Computed values

SrPd8Zn4 [I4/mmm] / r²SCAN / resistivity × MFP, worst axis: 17.2 ×10⁻¹⁶ Ω m²